Formula, Space group, Method, K0 [GPa]
NaSbN₂, I-42d, r²SCAN+rVV10, 73